Computed values

At the PBEsol ΔSCF on r2SCAN+rVV10 geometries level, a surface N atom (bonded to 2 H and Si, and to Hf of the adsorbate; donating an H bond to N; level with the adsorbate-free surface's top heavy atom; one of 2 alike) beside intact adsorbed Hf(NMe2)4 on β-Si3N4(10-10) (4.5 NH2/nm², 4.5 NH/nm²) (areal coverage of 0.76 per square nanometer) (remark: its lab check passed, but had no case like this) shows an E_B(N 1s) (adsorbate-free surface E_vac = 0, calibrated to one experimental line) of 402.28 eV and a N 1s core-level shift with respect to the substrate line of 0.81 eV.